Simulation summary

HSE06-D3(BJ)//r2SCAN+rVV10 gives the reaction O-H* + Hf(NMe2)4 → O-Hf(NMe2)3* + HNMe2 (Hf(NMe2)4 = tetrakis(dimethylamido)hafnium) at a full inhibitor layer of (3-aminopropyl)triethoxysilane (bound by APTES + H* → SiC7H18NO2* + C2H6O; 1.7 per nm²) on amorphous HfO2 with 6.7 OH per nm² (1.19 nm² cell) (remark: not checked against measurements; from a constrained structure, not a true saddle; one patch of a glass that a learned potential made; the true top may be higher) a transition-state energy (relative to the separated reactants) of 0.80 eV and an activation barrier (from the adsorbed state) of 1.76 eV. optB88-vdW//r2SCAN+rVV10 gives the reaction Hf(NMe2)4 → Hf(NMe2)3* + NMe2* (Hf(NMe2)4 = tetrakis(dimethylamido)hafnium) at a full inhibitor layer of (3-aminopropyl)triethoxysilane (bound by APTES → SiC7H18NO2* + C2H5O*; 1.3 per nm²) on bare W(110) (1.48 nm² cell) (remark: not checked against measurements; an unconfirmed saddle; the reference layer relaxed to a lower form) a transition-state energy (relative to the separated reactants) of 2.01 eV and a shift of the transition-state energy by the inhibitor (inhibited less uninhibited surface, each at its best site) of 4.97 eV.